Au2 Pb1 S3 (Cc, No. 9) (under uniaxial strain of -0.5% in the [010] direction) was studied in PBE+D3, where its hole conductivity effective mass (directional harmonic mean) equals 0.402 m_e.
zirconium(IV) silicate (P2$_{1}$/m, No. 11) was studied in PBEsol (remark: doubtful), where its hole conductivity effective mass (directional harmonic mean) equals 2.629 m_e.